Simulation summary

free-standing Hf₀.₅Zr₀.₅O₂ slab (parent phase: polar orthorhombic Pca21, orientation: (111), cation layers: 2), polar axis c, Hf and Zr in alternate planes, with 1 × (F⁻ added on the positive face and O replaced by F on the negative face) per 45 Å² cell | r2SCAN+rVV10 (remark: not checked against measurements) | surface stress along the cell's 7.14 Å edge (positive if tensile) 3.71 N/m | surface stress perpendicular to the cell's 7.14 Å edge (positive if tensile) 3.01 N/m | magnitude of the shear surface stress along the cell's 7.14 Å edge 0.05 N/m